Calculated properties

Within HSE, the point defect V_Sc^× (site 2 of 2) in rhombohedral Y2Sc2GaN5 (space group R3m, #160) (30-atom cell, from the pure elements) (remark: doubtful: it includes the strain energy of another functional's geometry) is found to have an E_f of 11.22 eV.
Within r²SCAN+rVV10, the point defect As_Ga^× (site 1 of 6) in orthorhombic Ga8As5Sb3 (space group Pmm2, #25) (32-atom cell, from the pure elements) is found to have an E_f of 2.04 eV.
Within LDA, the point defect V_Cd^× (site 3 of 3) in trigonal CdZnS2 (space group P3m1, #156) (36-atom cell, from the pure elements) (remark: doubtful: it includes the strain energy of another functional's geometry) is found to have an E_f of 3.86 eV.
The point defect Se_Rh^× in rhombohedral NaRhSe2 (space group R-3m, #166) (28-atom cell, from the pure elements) was studied in r²SCAN, where its E_f equals 2.67 eV.
The point defect Se_Hg^× (site 1 of 4) in orthorhombic MgHg4SeTe4 (space group Imm2, #44) (30-atom cell, from the pure elements) was studied in PET-OMAD-S (machine-learned potential), where its E_f equals 1.32 eV.
Within GGA-PBEsol, a neutral Pt vacancy in BaPtSn3 (space group I4mm) (25-atom cell, from the pure elements) is found to have an E_f of 1.98 eV.
Within GGA-PBEsol, a neutral vanadium antisite on the Nb site (site 3 of 3) in trigonal Nb3V2C2N3 (space group P3m1, #156) (40-atom cell, from the pure elements) is found to have an E_f of 0.17 eV.
Within r²SCAN+rVV10+SOC, the point defect La_Rh^× in rhombohedral La2Rh3Zn (space group R-3m, #166) (24-atom cell, from the pure elements) (remark: doubtful: it includes the strain energy of another functional's geometry) is found to have an E_f of 2.86 eV.
A neutral Si-on-Au antisite (8-fold site) in BaAu3Si (space group C2/m) (30-atom cell, from the pure elements) was studied in MACE-MPA-0 (machine-learned potential), where its E_f equals 1.21 eV.
The point defect Ge_S^× (next to 1 Cr, 1 Cu and 2 Ge) in monoclinic CuCrGeS4 (space group C2/m, #12) (28-atom cell, from the pure elements) was studied in r²SCAN, where its E_f equals 2.72 eV.
Within r²SCAN, a neutral Ge vacancy (5-fold site) in Fe2Ge3 (space group P-4c2) (40-atom cell, Ge-rich) (remark: doubtful: the cells may be in different spin or electronic states, so their differences needn't come from the stated change) is found to have an E_f of 0.13 eV.
Within r²SCAN+SOC, the point defect Rh_i^× in trigonal Zr6RhSb2 (space group P31m, #157) (27-atom cell, from the pure elements) (remark: doubtful: it includes the strain energy of another functional's geometry) is found to have an E_f of 1.44 eV.
Within r²SCAN, a neutral Nb-on-K antisite (site 2 of 2) in K3TiNb2O9 (space group P-3m1) (30-atom cell, from the pure elements) is found to have an E_f of -1.96 eV.
Within HSE, the point defect Sc_Ga^× in tetragonal Sc3Co2Ga (space group P4/mmm, #123) (24-atom cell, from the pure elements) (remark: doubtful: it includes the strain energy of another functional's geometry) is found to have an E_f of 2.86 eV.
Within mBEEF, the point defect V_Ag^× (13-fold site) in hexagonal Pd2Ag7 (space group P-62m, #189) (27-atom cell, Ag-rich) (remark: doubtful: it includes the strain energy of another functional's geometry) is found to have an E_f of 1.00 eV.
A neutral Zn vacancy (site 1 of 2) in Zr5Zn2Sn (space group Fmmm) (32-atom cell, from the pure elements) was studied in GGA-PBEsol, where its E_f equals 1.50 eV.